First-principles data

Formula & System & Theory & Remark & Result \\
\hline
elementary step CH$_{2}$CCHCCH* → CH$_{2}$CCHC* + CH* on θ-CuAl$_{2}$(001) with Al termination & - & harmonic transition-state theory on optB88-vdW//rev-vdW-DF2 & the same calculation in rev-vdW-DF2 missed its lab check on barriers & 200 °C forward rate constant, log10(k/s⁻¹) 1.5; 300 °C forward rate constant, log10(k/s⁻¹) 3.5; 400 °C forward rate constant, log10(k/s⁻¹) 5.0; log10 of the probability of reaction per surface impingement from the gas at 300 °C 0.0 \\
the reaction Si2* → 2 Si* on Si-terminated NiSi2(111) & - & harmonic transition-state theory on r²SCAN+rVV10//rev-vdW-DF2 & the same calculation in rev-vdW-DF2 missed its lab check on barriers; an adsorbate's atoms are at most weakly bonded to each other & 200 °C forward rate constant, log10(k/s⁻¹) 11.8; 300 °C forward rate constant, log10(k/s⁻¹) 11.9; 400 °C forward rate constant, log10(k/s⁻¹) 12.0 \\
elementary step Si$_{2}$H$_{6}$* → SiH$_{3}$SiH$_{2}$* + H* on N(CH$_{3}$)$_{2}$-covered Mo(110) with 4.5 preadsorbed N(CH$_{3}$)$_{2}$ per nm² & A = 1.12 nm² & harmonic transition-state theory on RPBE//rev-vdW-DF2 & it may split as it lands; the saddle is mainly another motion than the bond's breaking; the reactant is unbound in this method, so this means little & 200 °C forward rate constant, log10(k/s⁻¹) -6.3; 300 °C forward rate constant, log10(k/s⁻¹) -3.3; 400 °C forward rate constant, log10(k/s⁻¹) -1.2 \\
reaction (MeCp)* + O* → cyclo[C(CH2)CHCHCHCH]* + OH* on Rh(211) & - & harmonic transition-state theory on optB88-vdW//rev-vdW-DF2 & the same calculation in rev-vdW-DF2 missed its lab check on barriers & log10 k$_{fwd}$ (s⁻¹ per site, unit coverages) at 200 °C 2.2; log10 k$_{fwd}$ (s⁻¹ per site, unit coverages) at 300 °C 4.0; log10 k$_{fwd}$ (s⁻¹ per site, unit coverages) at 400 °C 5.2; log10 of the reverse rate coefficient in s⁻¹ per surface site at 300 °C, for unit coverages of the reacting species 0.6 \\
the reaction CH3CHO* → CH3CO* + H* on Ir(111) & - & harmonic transition-state theory on optB88-vdW//rev-vdW-DF2 & the same calculation in rev-vdW-DF2 missed its lab check on barriers; the saddle is mainly another motion than the bond's breaking & 200 °C forward rate constant, log10(k/s⁻¹) 11.6; 300 °C forward rate constant, log10(k/s⁻¹) 11.8; 400 °C forward rate constant, log10(k/s⁻¹) 11.9; log10 of the reverse rate coefficient in s⁻¹ per surface site at 300 °C, for unit coverages of the reacting species 2.5; log10 of the probability of reaction per surface impingement from the gas at 300 °C 0.0 \\
dissociation of adsorbed SiH$_{2}$F$_{2}$ into SiHF$_{2}$* and H* on Si-terminated CoSi$_{2}$(111) & - & harmonic transition-state theory on rev-vdW-DF2 & this method missed its lab check on barriers; the saddle is mainly another motion than the bond's breaking & 200 °C forward rate constant, log10(k/s⁻¹) 8.2; 300 °C forward rate constant, log10(k/s⁻¹) 8.8; 400 °C forward rate constant, log10(k/s⁻¹) 9.3; log10 of the reverse rate coefficient in s⁻¹ per surface site at 300 °C, for unit coverages of the reacting species 1.4; log10 of the probability of reaction per surface impingement from the gas at 300 °C -4.6 \\
reaction Ru(chd)(CO)3* → Ru(CO)3* + chd* on Ru(10-11) & chd: 1,3-cyclohexadiene & harmonic transition-state theory on RPBE//rev-vdW-DF2 & the saddle has no imaginary mode on a rigid slab; the barrier may be too low, as DFT didn't follow the whole path; an earlier saddle may be higher & 200 °C forward rate constant, log10(k/s⁻¹) 10.9; 300 °C forward rate constant, log10(k/s⁻¹) 11.2; 400 °C forward rate constant, log10(k/s⁻¹) 11.4; log10 of the probability of reaction per surface impingement from the gas at 300 °C 0.0 \\
surface reaction TiBr$_{3}$_ads → TiBr$_{2}$_ads + Br_ads on C54-type TiSi$_{2}$(131) terminated by both Si and Ti atoms (axis convention a < b < c) & - & harmonic transition-state theory on r²SCAN+rVV10//rev-vdW-DF2 & the same calculation in rev-vdW-DF2 missed its lab check on barriers & 200 °C forward rate constant, log10(k/s⁻¹) 6.5; 300 °C forward rate constant, log10(k/s⁻¹) 7.5; 400 °C forward rate constant, log10(k/s⁻¹) 8.2; log10 of the reverse rate coefficient in s⁻¹ per surface site at 300 °C, for unit coverages of the reacting species 6.1 \\
surface reaction CCN_ads → CN_ads + C$_{ads}$ at the Si-terminated (10-12) surface of NbSi$_{2}$ & - & harmonic transition-state theory on optB88-vdW//rev-vdW-DF2 & the same calculation in rev-vdW-DF2 missed its lab check on barriers; the surface itself rearranges & 200 °C forward rate constant, log10(k/s⁻¹) -1.7; 300 °C forward rate constant, log10(k/s⁻¹) 0.9; 400 °C forward rate constant, log10(k/s⁻¹) 2.8; log10 of the reverse rate coefficient in s⁻¹ per surface site at 300 °C, for unit coverages of the reacting species 5.9 \\
SiCl$_{2}$N(CH$_{3}$)$_{2}$_ads → SiClN(CH$_{3}$)$_{2}$_ads + Cl_ads on silicon-terminated tetragonal WSi$_{2}$(112) & - & harmonic transition-state theory on optB88-vdW//rev-vdW-DF2 & the same calculation in rev-vdW-DF2 missed its lab check on barriers & 200 °C forward rate constant, log10(k/s⁻¹) 10.2; 300 °C forward rate constant, log10(k/s⁻¹) 10.7; 400 °C forward rate constant, log10(k/s⁻¹) 11.0; log10 of the reverse rate coefficient in s⁻¹ per surface site at 300 °C, for unit coverages of the reacting species 9.4 \\
AlH(CH$_{3}$)$_{2}$F* → Al(CH$_{3}$)$_{2}$F* + H* on F-precovered, Al-terminated RuAl(100) (13.0 F/nm²) & A = 1.07 nm² & harmonic transition-state theory on r²SCAN+rVV10//rev-vdW-DF2 & the same calculation in rev-vdW-DF2 missed its lab check on clean surfaces' barriers; the surface itself rearranges; the layer rearranges into a higher form than its reference, and a lower one may exist; no saddle, and the path may rise further & 200 °C forward rate constant, log10(k/s⁻¹) 5.1; 300 °C forward rate constant, log10(k/s⁻¹) 6.5; 400 °C forward rate constant, log10(k/s⁻¹) 7.5 \\
decomposition of chemisorbed or physisorbed CH$_{3}$CHCH$_{2}$ to surface-bound CH$_{3}$CCH$_{2}$ and H on N/Ti-terminated TiN(100) & - & harmonic transition-state theory on RPBE//rev-vdW-DF2 & the reactant is unbound in this method, so this means little & 200 °C forward rate constant, log10(k/s⁻¹) -1.9; 300 °C forward rate constant, log10(k/s⁻¹) 0.6; 400 °C forward rate constant, log10(k/s⁻¹) 2.3 \\